Simulation summary

DD-PBE0 on HSE06 geometries predicts that a pair made of a N-for-O substitution and a Ge-for-Y substitution in cubic yttria (charge +3, spin 1/2, on the Y site with 6 O at a mean 2.28 Å, about C1 symmetry, nucleus: Y with 6 O at 2.20 to 2.42 Å, 3.27 Å from the atom with the most spin) (remark: the isotropic part lacks core polarization) has an isotropic part of the ⁸⁹Y hyperfine tensor of -5.72 MHz and an anisotropic ⁸⁹Y hyperfine parameter b (A∥ = a + 2b) of -0.76 MHz.